Computed values

bare Cu(111), Si atom (bonded to N and 3 C) of intact adsorbed SiMe3(NH2), coverage 1.14 per nm² by r2SCAN ΔSCF on r2SCAN+rVV10 geometries (remark: not checked against measurements) => initial-state part of the Si 2p3/2 shift (relative to Si bonded to N and 3 C in gaseous SiMe3(NH2), after adding the adsorbate-free surface's work function) 1.71 eV
an In vacancy near the interface of Al2O3 on As-terminated In0.5Ga0.5As(001), 8.4 Å into the In0.5Ga0.5As from interface 2, the lower As-terminated (001) face of In0.5Ga0.5As against Al2O3, at a site bonded to 4 As, Fermi level at the VBM of In0.5Ga0.5As, against tetragonal In by HISS (remark: one site in one model; the defect moves or rebonds away from this site; not converged with the cell's size; a hybrid's energy for a metal is a doubtful reference; not checked against measurements) => formation energy of the defect with charge q = +1 3.31 eV
cubic GaP, complex formed by O incorporated on the P sublattice and an interstitial H atom, in the q = 0 charge state by r²SCAN => net Bader charge of one gallium atom located 6.0 Å from the centre of the defect 0.80 e
short-circuited Mo(110)/Pca2_1-Hf0.5Zr0.5O2(001)/Mo(110) heterostructure, 8 cation planes thick, ordered alloy, bcc Mo strained to fit the film, abrupt single-domain model, polarization counted from cubic fluorite, with Ru in place of the metal of the electrode's first plane at its top interface, polarized toward the top interface, planes counted from the interface that the polarization points away from by r2SCAN+rVV10 (remark: not checked against measurements; an electrode reconstructed) => out-of-plane polar cation–anion displacement in cation layer 2 0.31 Å, out-of-plane polar cation–anion displacement in cation layer 3 0.32 Å, out-of-plane polar cation–anion displacement in cation layer 4 0.33 Å, out-of-plane polar cation–anion displacement in cation layer 5 0.33 Å, out-of-plane polar cation–anion displacement in cation layer 6 0.34 Å, out-of-plane polar cation–anion displacement in cation layer 7 0.35 Å
gaseous Ru(CO)2(tBu-dad), name: dicarbonyl(1,4-di-tert-butyl-1,4-diazabutadiene)ruthenium by ωB97X-D3(BJ) (remark: a ground state's spin is unsure) => ZPE 8.428 eV
amorphous Ga2O3, O atom (bonded to 3 Ga; 2.91 Å from the defect) at an O vacancy (charge +2; the missing O was bonded to 3 Ga; nearest metals Ga at 2.1 Å, Ga at 2.1 Å, Ga at 2.2 Å, Ga at 3.1 Å and Ga at 3.1 Å) by r²SCAN (remark: such values missed their lab check; a learned potential made the glass) => C_Q (e²qQ/h) of ¹⁷O 5.42 MHz, electric field gradient asymmetry parameter 0.29
Ru(acac)3 on the Zn-covered Ru(0001) surface (Zn coverage 15.7 nm⁻²), 1.59 nm² cell, acac: acetylacetonate by rev-vdW-DF2 (remark: this method missed its lab check on clean surfaces) => E_ads (negative if bound) -0.56 eV
amorphous mixed oxide of indium, gallium and zinc in the atomic proportions 1:3:2, O atom (neighbours Ga at 1.79 Å (which has 4 O), Ga at 1.86 Å (4 O), Ga at 2.02 Å (5 O)), undefected host, quenched structure no. 6, broadening width 1 eV, energies corrected to reproduce the experimental peak in ZnO by r2SCAN with half a core hole (remark: not checked against measurements; a learned potential made the glass) => O K-edge σ_abs at peak 1 of 2 1.35 Mb, O K-edge absorption cross section at the 2nd of 2 peaks 0.88 Mb
amorphous mixed oxide of indium, gallium and zinc in the atomic proportions 2:1:2, O atom (neighbours Zn at 1.96 Å (which has 4 O), Zn at 1.97 Å (5 O), In at 2.14 Å (5 O), In at 2.15 Å (6 O)), undefected host, quenched structure no. 7, broadening width 1 eV, energies corrected to reproduce the experimental peak in ZnO by r2SCAN with half a core hole (remark: such values missed their lab check; a learned potential made the glass) => O K-edge absorption onset at a cross section of 0.25 Mb 531.88 eV, O K-edge XAS centroid (528–548 eV) 539.06 eV, oxygen K-edge absorption peak energy (1st of 4 peaks) 533.1 eV, photon energy of O K-edge absorption peak 2 of 4 535.8 eV, photon energy at the 3rd of 4 O K-edge absorption maxima 538.2 eV, E_peak (O K-edge XAS, peak 4 of 4) 545.8 eV
the reaction Ta((CH3)3CN)(N(CH3)2)2(NH)* + H* → Ta((CH3)3CN)(N(CH3)2)(NH)* + HN(CH3)2* on N-terminated ε-TaN(10-11) by r2SCAN+rVV10//rev-vdW-DF2 (remark: this method puts whole depositions too far uphill) => ΔEr (each adsorbed species calculated separately) -0.42 eV
amorphous Hf2Si2O5N2, reaction Si-O + NH3 → Si-NH2 + H-O of one molecule with one Si-O bond, at one 1.6 Å bond picked as typical, with the attacked Si bonded to 2 O and 2 N, and the leaving O to 1 Si and 2 Hf at angles of 94° and 154° to the bond by PBE0-D3(BJ) on r2SCAN+rVV10 geometries (remark: a learned potential made the glass; the highest of 3 saddles; a higher saddle may lie on the way) => theoretical Eg (Γ point, TS) 5.19 eV
clean C54-TiSi2(001), surface Si atom (bonded to 2 Si and 3 Ti, and to S of the adsorbate; 0.1 Å below the adsorbate-free surface's top heavy atom) beside reacted SF4 (split into S (on Si and Ti), 3 × F (on Ti) and F (on Si and Ti)), adsorbed at a surface density of 0.64 × 10¹⁴ per cm² by r2SCAN on r2SCAN+rVV10 geometries (remark: the thin slab distorts; the surface is metastable, as it has a lower form; other products may be lower) => ground-state Bader charge of Si 0.07 e, final-state partial charge on Si from Bader analysis, including the charge of the core hole -0.74 e
BaTiO3 in the perovskite structure with 1 Bi and 1 Sc substituting for Ba and Ti, respectively, per 8 f.u., monodomain at 0 K and constant strain, one unstressed quasi-random configuration, SG R3m, pseudocubic lattice parameters a ≤ b ≤ c by r2SCAN+rVV10 with PBEsol's Born charges and ε∞ (remark: this method missed its lab check; the cell is polar, so this may be a frozen ferroelectric's response) => smallest principal value of the zero-frequency dielectric tensor 24.4, median eigenvalue of the static permittivity tensor εs 51.1, largest eigenvalue of the static dielectric tensor 51.1
AlN(0001), with NH2 on three in four of the top Al atoms and NH3 on the rest, recoil ejection of NH2 from the surface, kick along the outward normal to the group NH2 as a whole, which has 1 N-Al bond to the surface and whose N lies 0.57 Å below the highest atom, 1.00 nm² cell at 0 K, one trajectory after a recoil of 5.31 eV by r2SCAN molecular dynamics => Δz of NH2 at 75.41 fs 3.51 Å, Δz of NH2 at 93.41 fs 4.03 Å
monoclinic (P21/c) Hf0.5Zr0.5O2 with Al on 6.25% of the cation sites, Ti on 3.12% of the cation sites and compensating vacancies on 1.56% of the O sites, stress-free, one quasi-random Zr15Hf14Al2TiO63 cell by r2SCAN+rVV10 (remark: not checked against measurements) => direction-averaged optical permittivity 4.66
Ga3AlP4 (P-43m), As on Al's site, an ordered alloy by HSE => nearest-neighbor As-P distance (charge state +2) 2.34 Å, As displacement from the ideal lattice site, charge state +2 0.01 Å, nearest-neighbor As-P distance (charge state -1) 2.38 Å, As displacement from the ideal lattice site, charge state -1 0.99 Å